Simulation summary

When the reactant complex of the gas-phase ligand exchange Ru(acac)2(CO)2 + Al(CH3)3 → Ru(acac)(CH3)(CO)2 + Al(acac)(CH3)2 (singlet; acac: acetylacetonate) is calculated with PW6B95-D3(BJ)//ωB97X-D3(BJ) (remark: not checked against measurements), the enthalpy minus the summed enthalpies of the isolated reactants, all at 298 K is -76.7 kJ/mol.